Computed values

crystal  space group  case  measured  theory  result
BeMgGe2P4  I-4  (110) plane strained biaxially by +2%  -  PET-OMAD-S (machine-learned potential)  energy relative to the unstrained cell 7.387 meV/atom; mean in-plane stress, positive in tension 2.957 GPa
Ag2Au intermetallic  Cmcm  same cell size and shape as Ag2In  -  r2SCAN meta-GGA  electron-phonon coupling constant λ 0.287; electrons' mean free path at 300 K 19.62 nm
ScCdSbTe  R3m  -  -  WC  calculated band gap 1.33 eV
LiAgS (lithium silver sulfide)  Pmn2_1  -  -  r2SCAN meta-GGA  lattice constant a 4.037 Å; lattice constant b 6.074 Å; lattice constant c 4.348 Å; density 4.574 g/cm³; mean distance to the nearest neighbour 2.458 Å; mean distance from S to its 7 nearest neighbours 2.507 Å
Mo8CrW intermetallic  P-1  -  -  RPA@r2SCAN  energy of mixing from Mo4Cr and Mo4W in the I4/m structure -2.475 meV/atom
gallium(III) telluride  C2/m  -  Ga2Te3 (sphalerite, F-43m): density = 5.75 g/cm³  r2SCAN+D3(BJ)  density 5.493 g/cm³; mean distance to the nearest neighbour 2.614 Å; lattice constant a 14.52 Å; lattice constant b 4.010 Å; lattice constant c 10.94 Å; β of the conventional cell 97.63 °
ZnHfO3 (zinc hafnium oxide)  R-3  -  -  N12-SX  calculated band gap 5.95 eV
AgCuLa2Mg2P4  Cm  -  -  DFT (PBEsol)  lowest optical phonon at the zone centre (negative if imaginary) 80.33 cm⁻¹
La2CoRhSi6  Amm2  -  -  DFT (PBEsol)  energy of formation -0.84 eV per atom
ordered Ge0.5Si0.5C  P-6m2  -  -  LMBJ  calculated band gap 2.19 eV
SiGe  Pmma  +4.5% biaxial strain in the (010) plane, other dimensions held  -  DFT (PBEsol)  energy relative to the unstrained cell 48.56 meV/atom; mean in-plane stress, positive in tension 7.381 GPa
NiAl2  I4/mcm  -  -  r2SCAN meta-GGA  resistivity at 300 K 8.0 μΩ cm